First-principles data

r²SCAN gives the (100) surface of Pt2GeSn [Pmmn] (7.9 Å film) a workfunction of 4.75 eV.